Compound & Symmetry & Method & Formation energy [eV atom⁻¹] \\
\hline
BeRbP & #12 & r²SCAN+rVV10 & -0.59 \\
Ac2Ba4GeTe5 & #164 & r²SCAN+rVV10 & -1.86 \\